DFT results

Within HISS, ordered Zr0.5Ti0.5TaSnTe6 (P1) is found to have a calculated bandgap energy of 0.00 eV.